Calculated properties

formula	space group	functional	remark	result	lab value
Y3Ag2In	P-3m1	r2SCAN	-	net magnetic moment μ 0.00 μ_B/atom	-
SrTa2O6	P42/mnm	HSE06	-	computed min. direct gap 3.93 eV	SrTa2O6 (orthorhombic, Pnma): band gap = 4.4 eV
Tl3TaSe4	I-43m	r2SCAN+rVV10	-	net magnetic moment μ 0.00 μ_B/atom	-
MgCdGe2N4	Pc	r2SCAN+rVV10	-	mass density 5.69 g/cm³; energy above the lowest-energy combination of other phases 4 meV per atom; cohesive energy Ec 4.28 eV atom⁻¹	-
SrZn4S5	P2_13	r2SCAN+rVV10	-	shear elastic modulus 29 GPa; Young's modulus 76 GPa	-
Sc5Ta3N10	C2/m	r2SCAN	-	shear elastic modulus 142 GPa; Young's modulus 343 GPa	-
LaCeN2	R-3m	r2SCAN	-	bulk elastic modulus 120 GPa	-
Rb2Hf3Te7	P6_3/m	r2SCAN+rVV10	-	bulk elastic modulus 24 GPa	-
BaPtO3	Pbca	r2SCAN	-	shear elastic modulus 39 GPa; Young's modulus 99 GPa	-
Ta2WS6	Cm	r2SCAN	-	mean atomic volume 19.9 A^3/atom	-
CoW3N6	Cm	r2SCAN	-	net magnetic moment μ 0.00 μ_B/atom	-
Sn2GeS3	Pnma	r2SCAN+rVV10	-	formation energy from the elements -0.44 eV atom⁻¹	-
Mg7GeSe2S6	Fm-3m	r2SCAN+rVV10	-	shear elastic modulus 52 GPa; Young's modulus 128 GPa	-
Ti2Mo3CoAl2	C2/m	r2SCAN	the magnetic order is undecided	maximum magnetic moment on an individual atom 1.19 μB; saturation magnetization 0.00 T; magnitude of the spin polarisation of the Fermi-level density of states 0.00 %; magnetic energy difference ΔE = E_other − EFM (lowest-energy other order) -1.5 meV per magnetic atom	-
CsAlGeO4	Pna2_1	r2SCAN	-	mean atomic volume 17.4 A^3/atom	-
Pa2Ni9P	P-6m2	r2SCAN	-	shear elastic modulus 68 GPa; Young's modulus 182 GPa	-